DFT results

[PBEsol] cubic CaLaZnIn in F4̄3m: lowest ω_opt(Γ) (< 0 if imaginary) = 83.85 cm^-1
[optB88-vdW] orthorhombic Pd₄Ni₂Ge₂Si in Amm2, iridium replacing palladium (Ir(Pd)) (site 1 of 3), substituted fraction x = 1/16 (remark: doubtful: it includes the strain energy of another functional's geometry): ΔE_sub = 0.66 eV
[r²SCAN] TiVN in Cmmm: mean atomic volume = 11.4 Å^3/atom
[r²SCAN+rVV10] trigonal Ba₅Co₅O₁₄ in P3̄m1: enthalpy of formation = -2.14 eV per atom
[PBEsol] Rh5Ni2 in I4/mmm, neutral Rh vacancy (site 3 of 3), 35-atom cell (remark: doubtful): cell spin magnetic moment = 6.848 μ_B
[r²SCAN] AgOF in C2/m: enthalpy of formation = -0.63 eV per atom
[DD-r²SCANH] YLuO3 in R-3, Ti substituting for Y, 1 in 6 (remark: doubtful): calculated largest energy gap near the Fermi level = 4.081 eV
[SOGGA] GeO2 in C2/m (remark: doubtful: it includes the strain energy of another functional's geometry): enthalpy of formation = -1.75 eV per atom; vs experiment: GeO2 (phase not stated): formation enthalpy = -138.7 kcal/mol, or -2.005 eV/atom (crystalline)
[PBEsol] trigonal LaYCu₂Si₂ in P3̄m1, (112̄0)-oriented surface, slab thickness = 4.1 Å (remark: doubtful: the cells may differ in a second way, such as a distortion that only some of them made, so their differences needn't come from the stated change): γ_surf = 1.47 J/m²
[PET-MAD-S 1.6+D3(BJ) (machine-learned potential)] rhombohedral Pt₃PdS₈ in R3̄m: C44 = 13.42 GPa, Voigt-Reuss-Hill Poisson ratio ν_VRH = 0.300
[PBEsol] tetragonal Nb₅Ir₄Rh in P4/mmm: C33 = 437.1 GPa, C44 = 140.0 GPa, Voigt-Reuss-Hill Poisson ratio ν_VRH = 0.324, longitudinal sound velocity v_l (polycrystalline) = 5.400 km/s, polycrystalline transverse sound velocity = 2.755 km/s, elastic Debye temperature θ_D = 368.5 K
[HSE12] In2AlAs2Sb in Cm, (010) surface, 4.3 Å film: VBM depth below vacuum = 5.70 eV
[vdW-DF3-opt1] tetragonal VPd₂Cu in P4/mmm, (110)-oriented surface, slab thickness = 9.6 Å: γ_surf = 2.13 J/m²
[r²SCAN] monoclinic TiIr₂ in C2/m, silver replacing iridium (Ag(Ir)) (next to 7 Ir and 5 Ti), substituted fraction x = 1/24: ΔE_sub = 1.79 eV
[PET-MAD-S 1.6 (machine-learned potential)] hexagonal V₂ZnN in P6₃/mmc, (101̄0)-oriented surface, slab thickness = 12.4 Å: γ_surf = 2.55 J/m²
[PBEsol] hexagonal Pd₃Au₃Ga₂ in P6̄2m: lowest ω_opt(Γ) (< 0 if imaginary) = 46.62 cm^-1
[PBEsol] rhombohedral ordered Cd₀.₂Zn₀.₈Se₀.₄Te₀.₆ in R3m: VRH shear modulus G = 22.03 GPa, VRH-averaged elastic modulus E = 57.86 GPa, C11 = 83.92 GPa, C12 = 34.91 GPa, C13 = 32.42 GPa
[PBEsol] tetragonal Hf₄C₃N in P4/mmm: lowest ω_opt(Γ) (< 0 if imaginary) = 111.9 cm^-1
[PBEsol] tetragonal distrontium stannate in P4₂/ncm, germanium replacing tin (Ge(Sn)), substituted fraction x = 1/4: lattice parameter along the a axis = 5.692 Å, cell parameter along the c axis = 12.36 Å, average bond length at the dopant site (6 nearest neighbors) = 1.932 Å, ΔV/V (per-atom volumes) = -3.250 %
[PBEsol] W2Mo3Se10, sheet: electron affinity = 3.68 eV
[PBEsol] tetragonal ScCoNiGe₂ in I4̄m2, neutral scandium-on-germanium antisite defect (Sc(Ge)), 25 atoms per supercell: density of states within about 0.4 eV of the Fermi energy = 0.750 states/eV per atom, cell spin magnetic moment = 0.000 μ_B, max. atomic spin moment m_s = 0.000 μ_B
[TPSS] orthorhombic RbAgH₂Br₄ in I222, (100)-oriented surface, slab thickness = 9.2 Å: electron affinity = 2.98 eV
[HSE06] BaVS3 in C2221, (110) surface, 5.7 Å film: magnetic moment = 0.20 μB per atom
[N12] chalcopyrite ZnSiAs2 in I-42d, Nb substituting for Zn, 6.25% Nb: cell spin magnetic moment = 0.999 μ_B, max. atomic spin moment m_s = 0.544 μ_B
[HSE06] monoclinic MnTe₂S₆ in C2/m, 2D sheet, 1-layer-thick film: VBM depth below vacuum = 5.89 eV
[r²SCAN] orthorhombic BaYAgTe₃ in Cmcm, arsenic replacing tellurium (As(Te)) (3-fold site), substituted fraction x = 1/18: lattice parameter along the a axis = 4.497 Å, unit cell dimension b = 15.10 Å, cell parameter along the c axis = 11.50 Å, average bond length at the dopant site (3 nearest neighbors) = 2.777 Å, ΔV/V (per-atom volumes) = -0.961 %
[HISS] MgHgS2 in Cm, (010) surface, 5.7 Å film: calculated smallest direct gap = 3.609 eV
[HSE06] rhombohedral Nb₇Rh₆ in R3̄m: density of states within about 0.4 eV of the Fermi energy = 0.712 states/eV per atom
[r²SCAN] hexagonal Sc₈Te in P6̄2m, (101̄0)-oriented surface, slab thickness = 14.5 Å: γ_surf = 1.40 J/m²
[HSE06] tetragonal Cs₂RuO₂Cl₄ in I4/mmm, (100)-oriented surface, slab thickness = 14.5 Å: calculated VBM–CBM gap = 2.99 eV
[WC] wurtzite-derived Mg₂PN₃, gold replacing phosphorus (Au(P)), doped with 25% gold: cell spin magnetic moment = 1.979 μ_B, max. atomic spin moment m_s = 0.455 μ_B
[r²SCAN+SOC] monoclinic PtPdIn in C2/m, (010)-oriented surface, slab thickness = 4.1 Å: vacuum work function = 4.62 eV